DFT results

bcc Sn [Im-3m] / r2SCAN meta-GGA / free-carrier plasma energy without interband screening: 11.66 eV / lowest plasmon energy: 13.65 eV / Q_LSP (−ε′/ε″) at 633 nm: 1.6 / solar absorptivity of the opaque material: 10 % / luminous transmittance T_lum for a 10 nm thin film: 10 % / average interband ε₂ between 800 and 2500 nm: 28